Computed values

MnCrTe<sub>3</sub> [R-3, #148]; r²SCAN+rVV10; Bader volume averaged over Mn sites 13.1 Å3; Bader volume averaged over Cr sites 12.5 Å3; Bader volume averaged over Te sites 34.4 Å3
Cs<sub>2</sub>RbKI<sub>4</sub> [P2/m, #10]; r²SCAN+rVV10; Bader volume averaged over Cs sites 41.9 Å3; Bader volume averaged over Rb sites 30.6 Å3; Bader volume averaged over K sites 24.1 Å3; Bader volume averaged over I sites 64.1 Å3
Y<sub>3</sub>Ag<sub>2</sub>Sn<sub>4</sub> [C2/m, #12]; r2SCAN; Bader volume averaged over Y sites 17.8 Å3; Bader volume averaged over Ag sites 21.9 Å3; Bader volume averaged over Sn sites 31.7 Å3
YZrSi2 [Pmc21]; r2SCAN; Bader volume averaged over Y sites 15.3 Å3; Bader volume averaged over Zr sites 17.2 Å3; Bader volume averaged over Si sites 22.8 Å3
Sn2SeCl2 [R-3m]; r²SCAN+rVV10; Bader volume averaged over Sn sites 23.3 Å3; Bader volume averaged over Se sites 31.2 Å3; Bader volume averaged over Cl sites 32.1 Å3
Cs<sub>2</sub>Ac<sub>2</sub>PaSe<sub>6</sub> [C2/m, #12]; r²SCAN+rVV10; Bader volume averaged over Cs sites 40.2 Å3; Bader volume averaged over Ac sites 26.3 Å3; Bader volume averaged over Pa sites 21.8 Å3; Bader volume averaged over Se sites 41.9 Å3
BaIr2Cu [R3m]; r2SCAN; Bader volume averaged over Ba sites 28.1 Å3; Bader volume averaged over Ir sites 24.1 Å3; Bader volume averaged over Cu sites 15.3 Å3
Sc11Ni4Al9 [Cmmm]; r2SCAN; Bader volume averaged over Sc sites 11.9 Å3; Bader volume averaged over Ni sites 21.1 Å3; Bader volume averaged over Al sites 23.8 Å3
FeCoPt [P6<sub>3</sub>/mmc, #194]; r2SCAN; Bader volume averaged over Fe sites 10.1 Å3; Bader volume averaged over Co sites 10.8 Å3; Bader volume averaged over Pt sites 17.7 Å3
BaAcAlTe<sub>4</sub> [P2<sub>1</sub>/m, #11]; r²SCAN+rVV10; Bader volume averaged over Ba sites 29.5 Å3; Bader volume averaged over Al sites 7.6 Å3; Bader volume averaged over Ac sites 27.5 Å3; Bader volume averaged over Te sites 47.8 Å3
BaPt4In4 [P42/nmc]; r2SCAN; Bader volume averaged over Ba sites 27.2 Å3; Bader volume averaged over Pt sites 25.9 Å3; Bader volume averaged over In sites 18.6 Å3
(H3O)Nd(SO4)2 [P21/c]; r²SCAN+rVV10; Bader volume averaged over Nd sites 15.6 Å3; Bader volume averaged over H sites 1.4 Å3; Bader volume averaged over S sites 3.5 Å3; Bader volume averaged over O sites 14.7 Å3
CsMgPS<sub>4</sub> [P2<sub>1</sub>/m, #11]; r²SCAN+rVV10; Bader volume averaged over Cs sites 37.4 Å3; Bader volume averaged over Mg sites 6.3 Å3; Bader volume averaged over P sites 9.6 Å3; Bader volume averaged over S sites 30.5 Å3
TlAg₂IrCl₆ [R-3]; r²SCAN+rVV10; Bader volume averaged over Tl sites 31.5 Å3; Bader volume averaged over Ag sites 18.9 Å3; Bader volume averaged over Ir sites 14.7 Å3; Bader volume averaged over Cl sites 27.4 Å3
C<sub>10</sub>H<sub>10</sub>HgI<sub>2</sub>N<sub>4</sub> [P-1, #2]; r²SCAN+rVV10; Bader volume averaged over Hg sites 24.6 Å3; Bader volume averaged over C sites 10.4 Å3; Bader volume averaged over N sites 12.5 Å3; Bader volume averaged over H sites 6.5 Å3; Bader volume averaged over I sites 50.2 Å3
BaCaF<sub>4</sub> [I4<sub>1</sub>/amd, #141]; r2SCAN; Bader volume averaged over Ba sites 23.3 Å3; Bader volume averaged over Ca sites 12.1 Å3; Bader volume averaged over F sites 15.6 Å3
Ru2PdAl3 [Cmmm]; r2SCAN; Bader volume averaged over Ru sites 22.5 Å3; Bader volume averaged over Pd sites 19.9 Å3; Bader volume averaged over Al sites 5.2 Å3
TaVNiPt [Pmmm, #47]; r2SCAN; Bader volume averaged over Ta sites 13.7 Å3; Bader volume averaged over V sites 10.1 Å3; Bader volume averaged over Ni sites 12.4 Å3; Bader volume averaged over Pt sites 19.7 Å3
natisite-type Li<sub>2</sub>TiSiO<sub>5</sub>; r2SCAN; Bader volume averaged over Li sites 3.1 Å3; Bader volume averaged over Ti sites 7.3 Å3; Bader volume averaged over Si sites 2.8 Å3; Bader volume averaged over O sites 14.9 Å3
Rb7NaBe2O6 [P-1]; r2SCAN; Bader volume averaged over Rb sites 25.2 Å3; Bader volume averaged over Na sites 9.3 Å3; Bader volume averaged over Be sites 1.7 Å3; Bader volume averaged over O sites 19.6 Å3
Cs<sub>2</sub>BiSb<sub>2</sub> [Fmmm, #69]; r²SCAN+rVV10; Bader volume averaged over Cs sites 42.8 Å3; Bader volume averaged over Bi sites 50.8 Å3; Bader volume averaged over Sb sites 49.7 Å3
BaZn<sub>2</sub>Si<sub>2</sub> [I4/mmm, #139]; r2SCAN; Bader volume averaged over Ba sites 24.4 Å3; Bader volume averaged over Zn sites 16.4 Å3; Bader volume averaged over Si sites 22.5 Å3
Ba<sub>2</sub>HfTiO<sub>6</sub> [P4mm, #99]; r2SCAN; Bader volume averaged over Ba sites 21.4 Å3; Bader volume averaged over Hf sites 9.8 Å3; Bader volume averaged over Ti sites 7.1 Å3; Bader volume averaged over O sites 13.1 Å3
Ca<sub>3</sub>Ga<sub>2</sub>Sb<sub>4</sub> [Pnnm, #58]; r²SCAN+rVV10; Bader volume averaged over Ca sites 15.1 Å3; Bader volume averaged over Ga sites 20.4 Å3; Bader volume averaged over Sb sites 43.0 Å3
Ba<sub>3</sub>Pd<sub>4</sub>Sn<sub>2</sub> [C2/m, #12]; r2SCAN; Bader volume averaged over Ba sites 28.5 Å3; Bader volume averaged over Pd sites 25.3 Å3; Bader volume averaged over Sn sites 29.5 Å3
SrIrIn<sub>5</sub> [P4/mmm, #123]; r2SCAN; Bader volume averaged over Sr sites 18.4 Å3; Bader volume averaged over Ir sites 25.7 Å3; Bader volume averaged over In sites 25.4 Å3
HfFeAl [Amm2, #38]; r2SCAN; Bader volume averaged over Hf sites 15.5 Å3; Bader volume averaged over Fe sites 17.6 Å3; Bader volume averaged over Al sites 13.8 Å3
TiIBr<sub>2</sub> [Amm2, #38]; r²SCAN+U+rVV10; Bader volume averaged over Ti sites 10.4 Å3; Bader volume averaged over I sites 44.2 Å3; Bader volume averaged over Br sites 36.8 Å3
HgAlTeI [P3m1, #156]; r²SCAN+rVV10; Bader volume averaged over Hg sites 41.5 Å3; Bader volume averaged over Al sites 8.1 Å3; Bader volume averaged over Te sites 45.5 Å3; Bader volume averaged over I sites 46.6 Å3
Zr<sub>4</sub>MoIn<sub>3</sub> [P4/mmm, #123]; r2SCAN; Bader volume averaged over Zr sites 17.5 Å3; Bader volume averaged over Mo sites 22.4 Å3; Bader volume averaged over In sites 26.4 Å3
Ta<sub>9</sub>O<sub>21</sub>(PO<sub>4</sub>) [I-4, #82]; r2SCAN; Bader volume averaged over Ta sites 9.3 Å3; Bader volume averaged over P sites 2.7 Å3; Bader volume averaged over O sites 14.8 Å3
Sc<sub>6</sub>CoZn<sub>3</sub> [P2<sub>1</sub>/m, #11]; r2SCAN; Bader volume averaged over Sc sites 13.3 Å3; Bader volume averaged over Co sites 28.6 Å3; Bader volume averaged over Zn sites 27.3 Å3